Task: estimate the vdW-DF-cx result for ZrHfCN (space group Cm, No. 8).
Answer: density of states within about 0.4 eV of the Fermi level 0.229 states/eV per atom

Q: What does r²SCAN give for Ti2ThO6 (space group C2/c, No. 15) (under uniaxial strain of +0.5% in the [010] direction)?
A: The mean electron mass is 3.09 m_e.

Task: estimate the PBEsol result for cubic FeF3 (space group Pm-3m, No. 221) (+1.6% biaxial strain parallel to (001), zero out-of-plane strain).
Answer: mean distance to the nearest neighbour 1.946 Å, shortest distance from Fe to its first shell of neighbours 1.930 Å and longest distance from Fe to its first shell of neighbours 1.961 Å

Task: estimate the r²SCAN result for Mg2ZnO3 (space group P-3m1) (+2.4% biaxial strain in the (0001) plane).
Answer: volume 9.8 Å³/atom

Q: What does r²SCAN give for CoMgRbF6 (space group Imma, No. 74)?
A: The largest spin moment on one atom is 3.230 μB.

Q: What does MACE-MPA-0 (machine-learned potential) give for Sn9Si7 (space group Cmm2) (+1.6% biaxial strain in the (001) plane, other dimensions held)?
A: The energy relative to the unstrained cell is 5.297 meV/atom and the mean in-plane stress, positive in tension is 1.792 GPa.

Task: estimate the PBEsol result for MgSi3 (space group P-6m2, No. 187) (remark: doubtful: it relaxed to a cell whose proportions differ from the given one's by over 8%).
Answer: energy of formation 0.29 eV/atom

Q: What does PBE give for ZnCd2SeTe2 (space group P3m1, No. 156) ((0001)-plane biaxial strain: +0.75%)?
A: The hole mass (harmonic mean over directions) is 0.155 m_e, the energy relative to the unstrained cell is 0.756 meV/atom and the mean in-plane stress, positive in tension is 0.500 GPa.

Task: estimate the HSE06@PBE result for ZrAl2BaO6 (space group I-42m, No. 121).
Answer: calculated band gap 4.79 eV

Q: What does PBE+D3 give for ZnLi3 (space group Fm-3m, No. 225)?
A: The bulk modulus is 22 GPa.

Q: What does HSE06@PBE give for P2S5 (space group Fdd2)?
A: The calculated smallest direct gap is 2.556 eV.

Task: estimate the HSE06 result for SnNiLa2O6 (space group Fm-3m, No. 225) (at 10 GPa).
Answer: largest spin moment on one atom 1.676 μB

Task: estimate the PET-OMat-S (machine-learned potential) result for GeWO5 (space group Amm2).
Answer: bulk modulus 166 GPa

Q: What does PBEsol give for CaBi2Pb (space group P4/mmm) (on the lattice of LaBi2Pb)?
A: The bulk modulus is 45 GPa.

Q: What does RPBE give for Cd3PtSe3Te (space group P4/mmm, No. 123)?
A: The volume is 24.6 Å³/atom.

Task: estimate the GLLB-SC result for CsKClI (space group P4/mmm, No. 123) (at 2 GPa).
Answer: calculated smallest direct gap 7.239 eV